Calculated properties

Q: What does DFT-r2SCAN give for P at infinite dilution in ordered WGe0.25Si1.75 in #99?
A: The dilute heat of solution of P is -0.30 eV, the enthalpy of solution of P at saturation is 0.53 eV, the volume change per P solute atom is -2.7 Å³ and the change in heat of solution ΔH_sol on going from the elemental reference to saturation is 0.83 eV.

Q: What does DFT-r2SCAN give for P at infinite dilution in Ge1 Ni3 Si5 in #64?
A: The dilute heat of solution of P is 0.14 eV, the enthalpy of solution of P at saturation is 0.44 eV, the volume change per P solute atom is -1.8 Å³ and the change in heat of solution ΔH_sol on going from the elemental reference to saturation is 0.31 eV.

Task: estimate the DFT-r2SCAN result for a dilute P solute in K4Ge3Si20 in Pm-3n.
Answer: dilute heat of solution of P 0.19 eV, enthalpy of solution of P at saturation 1.45 eV, volume change per P solute atom -9.6 Å³ and change in heat of solution ΔH_sol on going from the elemental reference to saturation 1.26 eV